Computed values

formula & system & method & remark & result \\
\hline
clean NiAl(110) & surface Al atom (bonded to 6 Ni and 4 Al, and to Br of the adsorbate; 0.1 Å above the adsorbate-free surface's top heavy atom; one of 4 alike) beside intact adsorbed TiBr4, surface coverage 1.08 nm⁻² & RPBE ΔSCF on r2SCAN+rVV10 geometries & its lab check passed, but had no case like this; its calibration, in a metal, may not carry over & Al 2p3/2 binding energy (referenced to the Fermi level, calibrated to one measured line) 72.81 eV \\
bare AlN(10-10) & surface Al atom (bonded to 3 N, and to Ru of the adsorbate; 0.2 Å below the adsorbate-free surface's top heavy atom; one of 2 alike) beside intact adsorbed RuCp2, coverage 1.08 per nm² & r2SCAN ΔSCF on r2SCAN+rVV10 geometries & its lab check passed, but had no case like this; partly dissociated, with a bond stretched by over 18%; its calibration, in a metal, may not carry over & binding energy E_b of the aluminum 2p3/2 level with respect to the vacuum level of the surface without adsorbates (calibrated to one measured line) 78.27 eV \\
bare α-Al2O3(0001) & surface Al atom (bonded to 6 O; 0.7 Å below the adsorbate-free surface's top heavy atom) beside reacted SiCl4 (split into Cl3Si (on Al and O) and Cl (on Al)), coverage 0.73 per nm² & r2SCAN ΔSCF on r2SCAN+rVV10 geometries & its lab check passed, but had no case like this; its calibration, in a metal, may not carry over; other products may be lower & binding energy E_b of the aluminum 2p3/2 level with respect to the vacuum level of the surface without adsorbates (calibrated to one measured line) 78.86 eV \\
clean RuAl(110) & surface Al atom (bonded to 6 Ru and 4 Al, and to I and Hf of the adsorbate; 0.1 Å below the adsorbate-free surface's top heavy atom; one of 2 alike) beside intact adsorbed HfI4, surface coverage 1.00 nm⁻² & r2SCAN ΔSCF on r2SCAN+rVV10 geometries & its lab check passed, but had no case like this; partly dissociated, with a bond stretched by over 18%; its calibration, in a metal, may not carry over & Al 2p3/2 binding energy (referenced to the Fermi level, calibrated to one measured line) 72.03 eV \\